Computed values

Formula; Space group; Theory; Effective mass of holes at an angle of 4° to [10−1] [mₑ]; Effective hole mass parallel to b [mₑ]; Hole effective mass at 30 degrees from the direction perpendicular to the ab plane [mₑ]
PuH2Cl6; C2/c; r2SCAN+rVV10; 6.4; 32; 33